With DFT (PBEsol), we obtain for trigonal TlSnGaF6 (P3) a length of lattice vector a of 5.691 Å, a theoretical density of 5.524 g cm⁻³ and a ⟨dNN⟩ of 2.034 Å.

Calculations on Ni2Pt2Al (C2/m) with DFT (PBEsol) yield a length of lattice vector a of 8.124 Å, a b-axis length of 3.774 Å, a lattice parameter c of 5.726 Å, a theoretical density of 13.79 g cm⁻³, a ⟨dNN⟩ of 2.539 Å and a lattice parameter β (conventional cell) of 132.9 degrees.